Relaxed structures from a DFT study of interstitial F at the coincidence interface of tetragonal MoSi2(110) with Ru(0001)

They can include metastable forms and reference structures, such as a clean host or a free molecule. Learned potentials proposed many of the starting structures, and made any amorphous part.

A periodic cell (FMo42Ru76Si84), relaxed in r2SCAN with the first 40 atoms held:
203
Lattice="11.2827 3.9183 0 2.2264 11.755 0 -0.1415 0.4858 22.0889" pbc="T T T"
Ru 4.517 6.763 18.339
Ru 7.718 11.385 18.328
Ru 2.118 11.882 18.348
Ru 8.414 4.146 18.404
Ru 5.794 4.339 18.433
Ru 3.049 4.601 18.406
Ru 10.044 6.391 18.44
Ru 10.327 11.201 18.42
Ru 9.198 13.716 18.431
Ru 4.152 2.087 18.53
Ru 1.459 2.294 18.458
Ru 1.868 7.049 18.457
Ru 11.603 8.72 18.48
Ru 8.821 8.961 18.473
Ru 7.291 6.722 18.571
Ru 6.128 9.218 18.63
Ru 3.401 9.275 18.559
Ru 4.854 11.588 18.589
Ru 11.992 13.379 18.613
Si 0.218 2.161 20.59
Si 4.746 4.825 20.564
Si 9.343 4.796 20.554
Si 2.537 6.048 20.6
Si 4.74 10 20.601
Si 9.266 10.03 20.606
Si 9.257 12.56 20.561
Mo 2.497 3.477 20.746
Mo 4.809 7.426 20.72
Si 2.464 8.647 20.668
Si 7.117 8.63 20.689
Mo 2.495 11.251 20.725
Mo 6.958 11.342 20.727
Mo 11.532 11.267 20.733
Si 4.717 12.712 20.682
Si 4.84 2.19 20.785
Mo 7.038 3.479 20.784
Si 7.064 5.976 20.786
Mo 9.29 7.379 20.767
Si 11.446 14.008 20.783
Si 11.501 8.676 20.881
Si 3.801 6.269 0.831
Si 6.026 10.179 0.836
Si 3.758 11.471 0.84
Si 8.268 11.482 0.833
Si 1.53 2.341 0.866
Si 6.071 2.352 0.893
Si 3.788 3.645 0.854
Si 8.314 3.643 0.859
Mo 10.572 4.945 0.882
Mo 1.542 4.957 0.876
Mo 6.04 4.958 0.883
Si 8.315 6.258 0.878
Si 10.528 7.55 0.912
Si 1.513 7.556 0.853
Si 6.042 7.566 0.856
Mo 3.785 8.863 0.859
Mo 8.285 8.884 0.864
Si 10.552 10.179 0.853
Mo 6.011 12.794 0.869
Mo 10.539 12.769 0.872
Si 12.815 14.092 0.867
Si 0.403 1.686 3.119
Mo 2.668 3.003 3.128
Mo 7.187 3.001 3.129
Si 4.931 4.314 3.131
Si 9.455 4.313 3.121
Si 2.655 5.609 3.127
Si 7.163 5.607 3.121
Mo 4.916 6.919 3.124
Mo 9.43 6.922 3.133
Si 2.669 8.231 3.104
Si 7.18 8.236 3.113
Si 11.706 8.234 3.13
Si 4.901 9.526 3.104
Si 9.413 9.529 3.114
Mo 2.649 10.836 3.12
Mo 7.161 10.841 3.121
Mo 11.681 10.836 3.122
Si 9.422 12.147 3.116
Si 4.911 12.152 3.121
Si 7.14 13.446 3.123
Si 11.66 13.439 3.107
Si 1.556 2.367 5.394
Si 6.07 2.369 5.388
Si 3.785 3.659 5.398
Si 8.307 3.662 5.378
Mo 1.537 4.968 5.38
Mo 6.054 4.969 5.38
Mo 10.575 4.971 5.376
Si 3.801 6.278 5.373
Si 8.32 6.28 5.388
Si 1.522 7.572 5.362
Si 6.033 7.572 5.375
Si 10.555 7.572 5.391
Mo 3.791 8.889 5.363
Mo 8.305 8.886 5.369
Si 6.055 10.205 5.378
Si 10.567 10.197 5.369
Si 3.776 11.5 5.365
Si 8.278 11.496 5.38
Mo 6.031 12.814 5.381
Mo 10.544 12.806 5.366
Si 12.823 14.121 5.359
Mo 7.191 3.045 7.635
Mo 4.919 6.928 7.623
Mo 9.45 6.926 7.644
Si 2.686 8.248 7.594
Si 7.209 8.259 7.602
Si 4.934 9.55 7.628
Si 9.418 9.551 7.626
Mo 11.699 10.847 7.607
Mo 2.669 10.855 7.601
Mo 7.168 10.864 7.62
Si 9.418 12.163 7.638
Si 11.655 13.459 7.563
Si 0.425 1.714 7.665
Mo 2.664 3.036 7.662
Si 4.935 4.334 7.662
Si 9.468 4.335 7.651
Si 2.657 5.621 7.675
Si 7.176 5.631 7.655
Si 11.693 8.241 7.651
Si 4.926 12.175 7.653
Si 7.147 13.472 7.653
Si 6.092 7.625 9.734
Si 12.772 14.114 9.71
Si 1.605 7.614 9.81
Mo 3.843 8.896 9.815
Mo 8.314 8.911 9.833
Si 10.521 10.3 9.843
Mo 10.552 12.795 9.775
Mo 10.632 4.939 9.865
Mo 1.473 5.001 9.9
Mo 6.041 5.032 9.886
Si 10.471 7.646 9.924
Si 3.814 11.426 9.899
Mo 6.029 12.87 9.881
Si 8.392 14.032 9.851
Si 1.554 2.38 9.996
Si 3.834 3.717 9.961
Si 8.349 3.725 9.971
Si 8.318 6.248 9.983
Si 3.782 6.33 10.016
Si 6.085 10.218 10.034
Si 8.24 11.483 10.041
Ru 2.478 10.433 11.804
Ru 11.715 11.331 11.815
Ru 5.529 2.873 12
Ru 11.443 7.016 11.977
Ru 2.87 3.053 12.061
Ru 8.699 7.223 12.149
Ru 5.935 7.51 12.134
Ru 10.161 9.414 12.111
Ru 3.717 12.554 12.094
Ru 10.315 14.442 12.069
Ru 7.195 5.047 12.221
Ru 4.403 5.282 12.177
Ru 3.203 7.715 12.165
Ru 7.532 9.82 12.194
Ru 4.906 9.963 12.194
Ru 9.153 12.094 12.208
Ru 9.809 4.805 12.263
Ru 1.798 5.401 12.344
Ru 6.408 12.167 12.258
F 12.061 13.314 12.328
Ru 4.202 2.078 14.241
Ru 4.544 6.854 14.244
Ru 10.399 11.112 14.239
Ru 2.175 11.773 14.232
Ru 1.483 2.305 14.256
Ru 8.45 4.124 14.345
Ru 5.767 4.356 14.286
Ru 3.035 4.513 14.305
Ru 10.04 6.434 14.251
Ru 7.281 6.652 14.254
Ru 1.791 7.085 14.3
Ru 11.551 8.661 14.265
Ru 8.827 8.873 14.282
Ru 6.093 9.093 14.269
Ru 3.337 9.333 14.252
Ru 7.662 11.354 14.33
Ru 4.906 11.577 14.27
Ru 9.112 13.687 14.259
Ru 11.917 13.433 14.435
Ru 9.894 4.861 16.296
Ru 4.456 5.237 16.289
Ru 9.095 12.088 16.285
Ru 3.603 12.468 16.346
Ru 5.591 2.773 16.375
Ru 2.897 2.968 16.353
Ru 7.173 5.111 16.382
Ru 1.709 5.478 16.368
Ru 11.463 7.113 16.379
Ru 8.717 7.321 16.358
Ru 5.976 7.544 16.392
Ru 3.257 7.764 16.352
Ru 10.254 9.574 16.384
Ru 7.504 9.763 16.374
Ru 4.784 9.996 16.367
Ru 2.088 10.227 16.394
Ru 11.78 11.826 16.367
Ru 6.313 12.27 16.38
Ru 10.615 14.307 16.399

A periodic cell (FMo42Ru76Si84), relaxed in r2SCAN with the first 40 atoms held:
203
Lattice="11.2827 3.9183 0 2.2264 11.755 0 -0.1415 0.4858 22.0889" pbc="T T T"
Ru 4.517 6.763 18.339
Ru 7.718 11.385 18.328
Ru 2.118 11.882 18.348
Ru 8.414 4.146 18.404
Ru 5.794 4.339 18.433
Ru 3.049 4.601 18.406
Ru 10.044 6.391 18.44
Ru 10.327 11.201 18.42
Ru 9.198 13.716 18.431
Ru 4.152 2.087 18.53
Ru 1.459 2.294 18.458
Ru 1.868 7.049 18.457
Ru 11.603 8.72 18.48
Ru 8.821 8.961 18.473
Ru 7.291 6.722 18.571
Ru 6.128 9.218 18.63
Ru 3.401 9.275 18.559
Ru 4.854 11.588 18.589
Ru 11.992 13.379 18.613
Si 0.218 2.161 20.59
Si 4.746 4.825 20.564
Si 9.343 4.796 20.554
Si 2.537 6.048 20.6
Si 4.74 10 20.601
Si 9.266 10.03 20.606
Si 9.257 12.56 20.561
Mo 2.497 3.477 20.746
Mo 4.809 7.426 20.72
Si 2.464 8.647 20.668
Si 7.117 8.63 20.689
Mo 2.495 11.251 20.725
Mo 6.958 11.342 20.727
Mo 11.532 11.267 20.733
Si 4.717 12.712 20.682
Si 4.84 2.19 20.785
Mo 7.038 3.479 20.784
Si 7.064 5.976 20.786
Mo 9.29 7.379 20.767
Si 11.446 14.008 20.783
Si 11.501 8.676 20.881
Si 3.797 6.252 0.827
Si 6.022 10.163 0.835
Si 10.55 10.164 0.849
Si 3.755 11.454 0.842
Si 8.264 11.465 0.834
Si 1.525 2.323 0.862
Si 6.068 2.335 0.891
Si 3.784 3.628 0.851
Si 8.312 3.625 0.859
Mo 1.538 4.941 0.875
Mo 6.037 4.941 0.878
Mo 10.568 4.927 0.88
Si 8.313 6.242 0.875
Si 1.512 7.541 0.856
Si 10.527 7.533 0.909
Si 6.038 7.55 0.855
Mo 3.78 8.846 0.859
Mo 8.282 8.867 0.862
Mo 6.007 12.777 0.867
Mo 10.536 12.753 0.871
Si 12.812 14.075 0.869
Si 0.396 1.652 3.118
Mo 2.66 2.969 3.123
Mo 7.182 2.969 3.125
Si 4.923 4.28 3.117
Si 9.451 4.28 3.119
Si 2.648 5.577 3.124
Si 7.159 5.575 3.112
Mo 4.91 6.886 3.118
Mo 9.426 6.891 3.128
Si 2.664 8.2 3.11
Si 7.173 8.207 3.104
Si 11.699 8.201 3.125
Si 4.892 9.494 3.108
Si 9.413 9.503 3.104
Mo 2.643 10.802 3.124
Mo 7.155 10.809 3.119
Mo 11.677 10.805 3.12
Si 4.902 12.117 3.12
Si 9.421 12.116 3.116
Si 7.133 13.412 3.121
Si 11.658 13.407 3.112
Mo 8.303 8.848 5.348
Si 1.543 2.314 5.386
Si 6.066 2.317 5.378
Si 3.772 3.608 5.383
Si 8.308 3.605 5.372
Mo 1.527 4.921 5.369
Mo 6.048 4.923 5.365
Mo 10.566 4.917 5.376
Si 3.788 6.23 5.365
Si 8.319 6.235 5.367
Si 1.514 7.527 5.371
Si 6.018 7.527 5.354
Si 10.546 7.522 5.396
Mo 3.779 8.841 5.374
Si 6.034 10.169 5.38
Si 10.566 10.155 5.375
Si 3.76 11.447 5.384
Si 8.273 11.457 5.372
Mo 6.021 12.765 5.373
Mo 10.543 12.758 5.367
Si 12.818 14.07 5.381
Si 7.2 8.317 7.493
Mo 2.651 2.96 7.631
Mo 7.191 2.953 7.612
Si 4.912 4.254 7.626
Si 7.206 5.476 7.567
Mo 4.883 6.857 7.591
Mo 9.436 6.859 7.626
Si 2.646 8.178 7.639
Si 11.682 8.176 7.637
Si 9.429 9.495 7.627
Mo 2.657 10.792 7.647
Mo 7.153 10.822 7.615
Mo 11.681 10.79 7.611
Si 9.416 12.1 7.639
Si 7.136 13.423 7.631
Si 11.654 13.389 7.612
Si 0.411 1.651 7.667
Si 9.468 4.258 7.667
Si 2.63 5.553 7.656
Si 4.91 9.485 7.677
Si 4.908 12.118 7.664
Si 6.596 7.138 9.335
Mo 6.055 4.851 9.83
Mo 3.718 8.844 9.827
Mo 8.34 8.856 9.816
Si 10.544 10.228 9.825
Mo 10.534 12.737 9.823
Si 8.36 13.966 9.826
Si 12.736 14.015 9.828
Si 3.816 3.663 9.931
Mo 1.489 4.873 9.873
Mo 10.628 4.864 9.872
Si 10.475 7.602 9.881
Si 3.808 11.354 9.948
Mo 6.036 12.843 9.873
Si 1.55 2.31 10.007
Si 8.325 3.61 10.011
Si 3.698 6.204 9.972
Si 1.542 7.491 10.074
Si 6.115 10.332 10.058
Si 8.287 11.435 10.053
Si 8.452 6.071 10.235
F 5.587 7.925 10.437
Ru 5.564 2.873 11.996
Ru 2.874 3.061 12.046
Ru 11.425 7.047 11.959
Ru 3.615 12.504 12.036
Ru 10.252 9.55 12.075
Ru 2.112 10.255 12.106
Ru 7.195 5.076 12.221
Ru 4.441 5.324 12.156
Ru 8.701 7.343 12.217
Ru 3.239 7.738 12.234
Ru 7.504 9.837 12.187
Ru 4.788 10.038 12.187
Ru 11.757 11.912 12.193
Ru 9.136 12.118 12.217
Ru 10.587 14.293 12.18
Ru 9.841 4.878 12.289
Ru 1.754 5.572 12.259
Ru 6.376 12.202 12.264
Ru 5.981 7.555 12.417
Ru 4.196 2.109 14.233
Ru 1.48 2.326 14.248
Ru 11.575 8.7 14.224
Ru 10.38 11.139 14.239
Ru 2.178 11.815 14.244
Ru 9.14 13.717 14.245
Ru 8.451 4.152 14.338
Ru 5.767 4.369 14.284
Ru 3.003 4.564 14.257
Ru 10.058 6.478 14.267
Ru 7.317 6.652 14.317
Ru 4.538 6.834 14.313
Ru 1.821 7.095 14.344
Ru 8.837 8.931 14.294
Ru 6.093 9.168 14.314
Ru 3.372 9.337 14.278
Ru 7.654 11.384 14.335
Ru 4.891 11.612 14.275
Ru 11.953 13.467 14.252
Ru 2.896 2.999 16.34
Ru 9.898 4.874 16.294
Ru 4.444 5.223 16.291
Ru 11.776 11.882 16.346
Ru 9.101 12.109 16.279
Ru 3.6 12.492 16.349
Ru 5.597 2.785 16.37
Ru 7.168 5.113 16.398
Ru 1.708 5.484 16.371
Ru 11.47 7.133 16.374
Ru 8.739 7.347 16.368
Ru 5.979 7.563 16.41
Ru 3.256 7.78 16.368
Ru 10.264 9.587 16.383
Ru 7.512 9.789 16.375
Ru 4.779 10.032 16.384
Ru 2.069 10.233 16.378
Ru 6.313 12.288 16.381
Ru 10.64 14.305 16.373

A periodic cell (FMo42Ru76Si84), relaxed in r2SCAN with the first 40 atoms held:
203
Lattice="11.2827 3.9183 0 2.2264 11.755 0 -0.1415 0.4858 22.0889" pbc="T T T"
Ru 4.517 6.763 18.339
Ru 7.718 11.385 18.328
Ru 2.118 11.882 18.348
Ru 8.414 4.146 18.404
Ru 5.794 4.339 18.433
Ru 3.049 4.601 18.406
Ru 10.044 6.391 18.44
Ru 10.327 11.201 18.42
Ru 9.198 13.716 18.431
Ru 4.152 2.087 18.53
Ru 1.459 2.294 18.458
Ru 1.868 7.049 18.457
Ru 11.603 8.72 18.48
Ru 8.821 8.961 18.473
Ru 7.291 6.722 18.571
Ru 6.128 9.218 18.63
Ru 3.401 9.275 18.559
Ru 4.854 11.588 18.589
Ru 11.992 13.379 18.613
Si 0.218 2.161 20.59
Si 4.746 4.825 20.564
Si 9.343 4.796 20.554
Si 2.537 6.048 20.6
Si 4.74 10 20.601
Si 9.266 10.03 20.606
Si 9.257 12.56 20.561
Mo 2.497 3.477 20.746
Mo 4.809 7.426 20.72
Si 2.464 8.647 20.668
Si 7.117 8.63 20.689
Mo 2.495 11.251 20.725
Mo 6.958 11.342 20.727
Mo 11.532 11.267 20.733
Si 4.717 12.712 20.682
Si 4.84 2.19 20.785
Mo 7.038 3.479 20.784
Si 7.064 5.976 20.786
Mo 9.29 7.379 20.767
Si 11.446 14.008 20.783
Si 11.501 8.676 20.881
Si 3.791 6.263 0.827
Si 6.016 10.174 0.834
Si 10.543 10.175 0.849
Si 3.748 11.466 0.841
Si 8.259 11.477 0.833
Si 1.52 2.334 0.864
Si 6.062 2.347 0.892
Si 3.779 3.64 0.854
Si 8.305 3.637 0.861
Mo 10.562 4.939 0.881
Mo 1.532 4.952 0.875
Mo 6.031 4.952 0.881
Si 8.306 6.253 0.877
Si 10.52 7.544 0.911
Si 1.504 7.551 0.853
Si 6.032 7.562 0.854
Mo 3.773 8.857 0.858
Mo 8.276 8.878 0.862
Mo 6.002 12.789 0.868
Mo 10.53 12.764 0.872
Si 12.804 14.087 0.868
Si 0.384 1.675 3.119
Mo 2.649 2.993 3.125
Mo 7.17 2.992 3.129
Si 4.914 4.305 3.129
Si 9.437 4.302 3.122
Si 2.637 5.598 3.125
Si 7.146 5.596 3.118
Mo 4.896 6.91 3.119
Mo 9.413 6.911 3.131
Si 2.647 8.221 3.099
Si 7.163 8.225 3.104
Si 11.688 8.223 3.125
Si 4.88 9.516 3.103
Si 9.401 9.522 3.104
Mo 2.63 10.824 3.122
Mo 7.145 10.831 3.117
Mo 11.663 10.827 3.12
Si 4.892 12.141 3.118
Si 9.407 12.138 3.119
Si 7.123 13.436 3.123
Si 11.642 13.43 3.111
Mo 8.289 8.871 5.349
Si 1.53 2.352 5.389
Si 6.049 2.356 5.389
Si 3.759 3.643 5.391
Si 8.282 3.644 5.383
Mo 1.509 4.954 5.372
Mo 6.029 4.957 5.378
Mo 10.548 4.954 5.379
Si 3.768 6.266 5.367
Si 8.3 6.251 5.383
Si 1.492 7.56 5.369
Si 6.001 7.554 5.356
Si 10.537 7.554 5.386
Mo 3.759 8.875 5.364
Si 6.034 10.194 5.362
Si 10.547 10.187 5.373
Si 3.74 11.488 5.372
Si 8.253 11.484 5.384
Mo 6.002 12.799 5.371
Mo 10.522 12.794 5.369
Si 12.79 14.106 5.372
Si 7.279 8.183 7.495
Mo 2.636 3.006 7.641
Mo 7.159 3.017 7.636
Si 4.898 4.306 7.641
Mo 4.857 6.897 7.592
Mo 9.432 6.897 7.644
Si 2.607 8.219 7.634
Si 11.664 8.221 7.647
Si 9.402 9.548 7.626
Si 4.822 9.605 7.551
Mo 2.62 10.842 7.624
Mo 7.129 10.845 7.599
Mo 11.653 10.832 7.611
Si 9.386 12.15 7.637
Si 7.116 13.445 7.628
Si 11.625 13.437 7.612
Si 0.408 1.686 7.666
Si 9.429 4.31 7.667
Si 2.608 5.596 7.666
Si 7.144 5.61 7.688
Si 4.895 12.167 7.662
Si 5.932 8.273 9.319
Mo 3.675 8.905 9.836
Mo 8.292 8.953 9.805
Si 10.494 10.305 9.832
Mo 10.511 12.795 9.821
Si 8.321 14.013 9.814
Si 12.699 14.098 9.822
Si 3.795 3.713 9.947
Mo 1.456 4.924 9.88
Mo 6.012 4.92 9.853
Mo 10.625 4.912 9.867
Si 10.447 7.662 9.928
Si 3.789 11.395 9.908
Mo 6.008 12.86 9.876
Si 1.539 2.347 10.007
Si 8.452 6.135 10.034
Si 3.669 6.273 10.011
Si 1.505 7.523 10.034
Si 8.266 11.493 10.018
Si 8.293 3.673 10.07
Si 6.099 10.383 10.259
F 6.167 7.003 10.414
Ru 5.581 2.85 12.013
Ru 11.434 7.025 11.976
Ru 10.263 9.507 12.032
Ru 3.64 12.487 12.015
Ru 2.887 3.032 12.052
Ru 2.124 10.228 12.09
Ru 7.219 5.021 12.23
Ru 4.443 5.284 12.181
Ru 8.701 7.293 12.16
Ru 3.269 7.718 12.206
Ru 7.531 9.81 12.23
Ru 4.805 9.979 12.219
Ru 11.763 11.89 12.174
Ru 9.147 12.099 12.208
Ru 10.598 14.274 12.197
Ru 9.851 4.856 12.283
Ru 1.78 5.56 12.269
Ru 6.381 12.19 12.274
Ru 5.987 7.533 12.406
Ru 4.202 2.097 14.242
Ru 1.485 2.311 14.248
Ru 11.587 8.69 14.225
Ru 10.387 11.116 14.23
Ru 2.189 11.8 14.236
Ru 11.96 13.446 14.25
Ru 9.147 13.696 14.247
Ru 8.462 4.139 14.344
Ru 5.776 4.36 14.284
Ru 3.01 4.545 14.265
Ru 10.056 6.466 14.257
Ru 7.332 6.643 14.311
Ru 4.536 6.84 14.314
Ru 1.828 7.084 14.339
Ru 8.855 8.898 14.285
Ru 6.092 9.143 14.316
Ru 3.364 9.324 14.296
Ru 7.666 11.371 14.331
Ru 4.892 11.598 14.276
Ru 2.898 2.988 16.347
Ru 9.906 4.868 16.29
Ru 4.448 5.22 16.292
Ru 11.781 11.87 16.345
Ru 9.106 12.098 16.279
Ru 3.603 12.482 16.349
Ru 5.603 2.777 16.37
Ru 7.176 5.109 16.396
Ru 1.712 5.478 16.373
Ru 11.47 7.126 16.372
Ru 8.741 7.337 16.367
Ru 5.987 7.55 16.411
Ru 3.254 7.773 16.369
Ru 10.267 9.578 16.38
Ru 7.522 9.78 16.373
Ru 4.782 10.022 16.388
Ru 2.069 10.228 16.381
Ru 6.318 12.279 16.38
Ru 10.646 14.294 16.374

A periodic cell (FMo42Ru76Si84), relaxed in r2SCAN with the first 40 atoms held:
203
Lattice="11.2827 3.9183 0 2.2264 11.755 0 -0.1415 0.4858 22.0889" pbc="T T T"
Ru 4.517 6.763 18.339
Ru 7.718 11.385 18.328
Ru 2.118 11.882 18.348
Ru 8.414 4.146 18.404
Ru 5.794 4.339 18.433
Ru 3.049 4.601 18.406
Ru 10.044 6.391 18.44
Ru 10.327 11.201 18.42
Ru 9.198 13.716 18.431
Ru 4.152 2.087 18.53
Ru 1.459 2.294 18.458
Ru 1.868 7.049 18.457
Ru 11.603 8.72 18.48
Ru 8.821 8.961 18.473
Ru 7.291 6.722 18.571
Ru 6.128 9.218 18.63
Ru 3.401 9.275 18.559
Ru 4.854 11.588 18.589
Ru 11.992 13.379 18.613
Si 0.218 2.161 20.59
Si 4.746 4.825 20.564
Si 9.343 4.796 20.554
Si 2.537 6.048 20.6
Si 4.74 10 20.601
Si 9.266 10.03 20.606
Si 9.257 12.56 20.561
Mo 2.497 3.477 20.746
Mo 4.809 7.426 20.72
Si 2.464 8.647 20.668
Si 7.117 8.63 20.689
Mo 2.495 11.251 20.725
Mo 6.958 11.342 20.727
Mo 11.532 11.267 20.733
Si 4.717 12.712 20.682
Si 4.84 2.19 20.785
Mo 7.038 3.479 20.784
Si 7.064 5.976 20.786
Mo 9.29 7.379 20.767
Si 11.446 14.008 20.783
Si 11.501 8.676 20.881
Si 3.808 6.253 0.829
Si 6.033 10.164 0.834
Si 3.765 11.456 0.838
Si 8.273 11.465 0.832
Si 1.536 2.325 0.864
Si 6.078 2.337 0.892
Si 3.794 3.63 0.852
Si 8.321 3.627 0.859
Mo 1.548 4.942 0.875
Mo 6.047 4.943 0.882
Mo 10.578 4.929 0.882
Si 8.322 6.242 0.878
Si 1.52 7.541 0.854
Si 10.535 7.533 0.912
Si 6.049 7.551 0.856
Mo 3.79 8.847 0.857
Mo 8.292 8.868 0.864
Si 10.557 10.163 0.851
Mo 6.018 12.779 0.868
Mo 10.545 12.753 0.871
Si 12.821 14.076 0.866
Si 0.415 1.655 3.119
Mo 2.68 2.973 3.125
Mo 7.2 2.971 3.128
Si 4.944 4.285 3.127
Si 9.468 4.283 3.12
Si 2.668 5.579 3.123
Si 7.177 5.578 3.118
Mo 4.929 6.891 3.122
Mo 9.444 6.891 3.133
Si 2.682 8.201 3.102
Si 7.194 8.207 3.11
Si 11.718 8.204 3.127
Si 4.914 9.496 3.099
Si 9.428 9.5 3.116
Mo 2.663 10.805 3.119
Mo 7.174 10.81 3.118
Mo 11.692 10.807 3.121
Si 4.923 12.122 3.117
Si 9.433 12.116 3.108
Si 7.153 13.416 3.12
Si 11.672 13.411 3.106
Si 1.575 2.323 5.388
Si 6.086 2.328 5.386
Si 3.802 3.614 5.389
Si 8.323 3.627 5.379
Mo 1.559 4.925 5.373
Mo 6.074 4.928 5.377
Mo 10.593 4.922 5.379
Si 3.823 6.231 5.367
Si 8.342 6.235 5.384
Si 1.533 7.528 5.354
Si 6.055 7.529 5.369
Si 10.573 7.526 5.389
Mo 3.806 8.843 5.364
Mo 8.324 8.842 5.366
Si 6.075 10.163 5.376
Si 10.592 10.156 5.388
Si 3.795 11.451 5.364
Si 8.298 11.452 5.374
Mo 6.052 12.767 5.371
Mo 10.558 12.764 5.356
Si 12.844 14.08 5.359
Si 11.586 13.445 7.513
Mo 2.695 2.969 7.638
Mo 7.202 2.983 7.635
Si 4.947 4.279 7.647
Mo 4.95 6.871 7.62
Mo 9.477 6.868 7.64
Si 2.752 8.114 7.557
Si 7.239 8.204 7.592
Si 11.72 8.192 7.632
Si 4.974 9.497 7.631
Si 9.449 9.492 7.622
Mo 2.719 10.806 7.599
Mo 7.194 10.808 7.614
Mo 11.719 10.795 7.602
Si 4.958 12.127 7.649
Si 7.171 13.417 7.639
Si 0.456 1.662 7.654
Si 9.492 4.269 7.698
Si 2.671 5.555 7.675
Si 7.212 5.566 7.654
Si 9.437 12.094 7.651
Si 12.929 13.361 9.365
Si 6.168 7.51 9.722
Mo 10.656 4.966 9.846
Mo 8.341 8.849 9.828
Si 10.558 10.213 9.81
Mo 10.575 12.701 9.818
Si 8.395 13.942 9.841
Mo 1.535 4.867 9.875
Mo 6.054 4.967 9.856
Si 10.503 7.625 9.88
Mo 3.924 8.787 9.852
Si 3.936 11.39 9.906
Mo 6.072 12.815 9.876
Si 1.582 2.307 10.005
Si 3.863 3.65 9.955
Si 3.814 6.247 9.978
Si 8.356 6.203 10.039
Si 6.134 10.153 10.048
Si 8.292 11.402 10.037
Si 8.206 3.718 10.088
Si 1.592 7.311 10.32
F 12.746 14.669 10.434
Ru 5.533 2.865 11.969
Ru 11.406 7.027 11.954
Ru 3.54 12.462 12.019
Ru 2.846 3.054 12.051
Ru 4.391 5.269 12.147
Ru 5.894 7.55 12.111
Ru 10.226 9.552 12.081
Ru 4.756 10.027 12.15
Ru 7.197 5.063 12.208
Ru 8.705 7.308 12.167
Ru 3.223 7.752 12.23
Ru 7.496 9.853 12.176
Ru 9.103 12.109 12.208
Ru 10.533 14.3 12.224
Ru 9.855 4.893 12.308
Ru 1.712 5.54 12.299
Ru 11.706 11.931 12.251
Ru 6.347 12.196 12.269
Ru 2.07 10.197 12.37
Ru 4.181 2.099 14.235
Ru 7.27 6.676 14.246
Ru 11.54 8.694 14.242
Ru 6.074 9.117 14.248
Ru 1.463 2.317 14.254
Ru 8.432 4.154 14.34
Ru 5.762 4.367 14.272
Ru 2.99 4.553 14.264
Ru 10.04 6.477 14.267
Ru 4.555 6.836 14.253
Ru 1.805 7.085 14.345
Ru 8.817 8.912 14.281
Ru 3.389 9.321 14.302
Ru 10.353 11.131 14.254
Ru 7.63 11.379 14.325
Ru 4.881 11.605 14.28
Ru 2.175 11.826 14.292
Ru 11.898 13.459 14.317
Ru 9.109 13.702 14.267
Ru 2.889 2.994 16.345
Ru 9.882 4.881 16.302
Ru 4.441 5.236 16.277
Ru 9.084 12.102 16.286
Ru 5.583 2.787 16.371
Ru 7.157 5.127 16.386
Ru 1.699 5.478 16.378
Ru 11.459 7.128 16.376
Ru 8.713 7.341 16.356
Ru 5.973 7.556 16.388
Ru 3.265 7.763 16.361
Ru 10.248 9.58 16.383
Ru 7.495 9.777 16.363
Ru 4.793 10.017 16.377
Ru 2.062 10.223 16.402
Ru 11.766 11.868 16.359
Ru 6.31 12.284 16.387
Ru 3.603 12.487 16.361
Ru 10.618 14.306 16.389
